{"compound": "monoclinic BiZr3", "space_group": "P21/m, #11", "method": "r2SCAN", "imaginary part of the dielectric constant due to interband transitions at 3 eV": 15, "imaginary part of the dielectric constant due to interband transitions at 5 eV": 11}
{"compound": "tetragonal IrLaPO", "space_group": "P4/nmm, #129", "method": "r2SCAN", "imaginary part of the dielectric constant due to interband transitions at 3 eV": 7.6, "imaginary part of the dielectric constant due to interband transitions at 5 eV": 5.3}
{"compound": "FrZnCmS3", "space_group": "Cmcm", "method": "r2SCAN+rVV10 shifted to the HSE06 gap", "refractive index for 589 nm light polarised parallel to the a-axis": 2.36, "refractive index nb at 589 nm": 2.22, "refractive index along the c axis at 589 nm": 2.36}
{"compound": "Zr2Ir5AlB2", "space_group": "P4/mbm", "method": "r2SCAN", "reflectance dip wavelength [nm]": 620, "reflectance R(λ_dip) [%]": 46}
{"compound": "tetragonal Al4Rh5Ta", "space_group": "P4/mmm, #123", "method": "r2SCAN", "volume-normalised absorption cross-section of a small spherical particle in water over 400–700 nm [μm²/μm³]": 17, "volume-normalised absorption cross-section of a small spherical particle in water over 700–1350 nm [μm²/μm³]": 4.9}
{"compound": "monoclinic YCeK2Se4", "space_group": "P2/m, #10", "method": "r2SCAN+rVV10", "total magnetic moment per atom [μ_B/atom]": 0.12}
{"compound": "BiAlV2O8", "space_group": "P-3m1", "method": "r2SCAN shifted to the HSE06 gap", "direct-transition absorption onset at α = 1 × 10⁴ cm⁻¹ [eV]": 4.09, "computed E_onset − Eg [eV]": 0.18, "direct-transition absorption onset at α = 10 × 10⁴ cm⁻¹ [eV]": 4.37, "direct absorption coefficient at 589 nm [per μm]": 0.00, "photovoltaic efficiency limit of a 0.5 μm film from direct optical transitions [%]": 0.0}
{"compound": "orthorhombic In5Sr", "space_group": "Cmmm, #65", "method": "r2SCAN", "bulk modulus [GPa]": 38}
{"compound": "xenotime-type ScPO4", "method": "r2SCAN", "E_hull [meV/atom]": 0.0, "cohesive energy [eV/atom]": 6.29, "theoretical density [g cm⁻³]": 3.69, "expt.": "density = 3.71 g/cm³ (pretulite, calculated from X-ray cell)"}
{"compound": "tetragonal Au3PdBa2Sb4", "space_group": "P-4m2, #115", "method": "r2SCAN+rVV10", "theoretical density [g cm⁻³]": 9.39}
{"compound": "monoclinic CoPbRb2F6", "space_group": "C2/m, #12", "method": "r2SCAN+U", "ΔHf [eV/atom]": -2.68}
{"compound": "triclinic C36H34N4O4", "space_group": "P-1, #2", "method": "r2SCAN+rVV10 shifted to the HSE06 gap", "computed E_onset − Eg [eV]": 0.07, "direct-transition absorption onset at α = 10 × 10⁴ cm⁻¹ [eV]": 2.14, "direct absorption coefficient at 589 nm [per μm]": 0.00, "photovoltaic efficiency limit of a 0.5 μm film from direct optical transitions [%]": 10.5}